First-principles data

When monoclinic Ni3Sn4 [C2/m] (Ni3Sn4-type structure, axes b < c < a, β = 105°, in shear on (010) along [001], other stresses relaxed) is calculated with RPBE (remark: the same calculation in r2SCAN missed its lab check), the ideal shear strength (first maximum of the true stress) is 6.53 GPa. When a missing N atom next to Ca substituting for Al (v_N–Ca_Al) in aluminum nitride (spin magnetic moments of 1 and 0 μB in charge states +1 and 0, respectively) is calculated with HSE06 (remark: such energies were too low in their lab check), the E_em for electron capture at q = +1 (vertical, if radiative) is 2.54 eV, the E_opt (vertical), electron photoionization to the conduction band from charge 0 is 5.03 eV, the classical (Franck-Condon) emission energy for radiative hole capture at charge 0 is 0.57 eV and the vertical photoionization energy for hole emission from charge state +1 is 3.05 eV.